amorphous SiO₂ with 4.1 Si-CH₃ groups/nm², O atom (in a molecule with no bond to the surface; bonded to P) of intact adsorbed BuPO3H2, adsorption density 0.69 nm⁻² by HSE06 ΔSCF on r2SCAN+rVV10 geometries (remark: its lab check passed, but had no case like this; one small patch, and a learned potential made the glass) => O 1s core-level binding energy (CLBE, from the surface's pre-adsorption vacuum level, aligned to one measured peak) 535.37 eV, EB(O 1s) − EB(substrate O 1s) -1.91 eV